Simulation summary

Within B2GP-PLYP-D3(BJ)//ωB97X-D3(BJ), electron-impact dissociative attachment of CF3CH2OH gas forming CF3CHOH and H⁻ (parent molecule: 2,2,2-trifluoroethanol) (remark: not checked against measurements) is found to have a thermochemical threshold energy at 0 K of 3.48 eV.

Within PBE0-D3(BJ)//ωB97X-D3(BJ), the gas-phase dissociative ionization e⁻ + TaPhF4 → TaPhF3 + F⁺ + 2 e⁻ (remark: not checked against measurements) is found to have a thermochemical threshold energy at 0 K of 23.43 eV.

the gas-phase dissociative ionization e⁻ + SeHMe → SeH + CH3⁺ + 2 e⁻ was studied in CCSD(T)//ωB97X-D3(BJ) (remark: not checked against measurements), where its thermochemical threshold energy at 0 K equals 12.43 eV.

the gas-phase ion-pair formation e⁻ + MoCl(PMe3)2 → Mo(PMe3)2⁺ + Cl⁻ + e⁻ was studied in ωB97M-V//ωB97X-D3(BJ) (remark: not checked against measurements), where its thermochemical threshold energy at 0 K equals 5.33 eV.

Within ωB97M-V//ωB97X-D3(BJ), the gas-phase dissociative ionization e⁻ + GaCl2(dmae) → GaCl2⁺ + dmae + 2 e⁻ (dmae: 2-dimethylaminoethoxo) (remark: not checked against measurements) is found to have a thermochemical threshold energy at 0 K of 12.89 eV.

the gas-phase dissociative electron attachment e⁻ + HfFCl3 → HfFCl2 + Cl⁻ was studied in PBE0-D3(BJ)//ωB97X-D3(BJ) (remark: not checked against measurements), where its thermochemical threshold energy at 0 K equals 1.67 eV.

Within r²SCAN-D4//ωB97X-D3(BJ), dissociative electron attachment to gas-phase PtCl2(CO) yielding PtCl(CO)⁻ + Cl (remark: not checked against measurements) is found to have a thermochemical threshold energy at 0 K of -0.88 eV.

Within PBE0-D3(BJ)//ωB97X-D3(BJ), the gas-phase dissociative ionization e⁻ + TeCl(OiPr) → TeCl + OiPr⁺ (rearranged) + 2 e⁻ (remark: not checked against measurements) is found to have a thermochemical threshold energy at 0 K of 7.84 eV.